Simulation summary

Calculations on a 2D slab of BVCGe (space group R3m) (3-layer-thick film) with DFT-LDA (remark: doubtful) yield an electron work function of 6.51 eV.

With PBEsol+SOC, we obtain for the (111) surface plane of ZnAu3 (space group Pm-3m) (slab thickness = 7.0 Å) (remark: doubtful: the k-mesh, or the interpolation on it, may be too coarse) a density of states within about 0.2 eV of the Fermi energy of 0.344 states/eV per atom.

Calculations on In2SeS (space group P-3m1) with DFT-LDA yield a mh* (harmonic average over directions) of 0.124 mₑ.

Calculations on rutile SnO2 (space group P42/mnm) with r²SCAN+rVV10 (remark: doubtful: it includes the strain energy of another functional's geometry) yield a formation energy per atom of -2.04 eV atom⁻¹. In experiments on it, the formation enthalpy is -577.6 kJ/mol (298 K).